gaseous Fe(PF3)3, name: tris(trifluorophosphine)iron | B2GP-PLYP-D3(BJ)//ωB97X-D3(BJ) (remark: not checked against measurements; spin-contaminated) | VIE 8.33 eV | ionization energy (adiabatic) 6.99 eV | VEA 1.90 eV
gaseous TaF2Cl3, name: trichlorodifluorotantalum | CCSD(T)//ωB97X-D3(BJ) (remark: not checked against measurements) | VIE 12.48 eV | ionization energy (adiabatic) 10.79 eV | VEA 1.49 eV | AEA 2.34 eV | vertical detachment energy of the anion 2.77 eV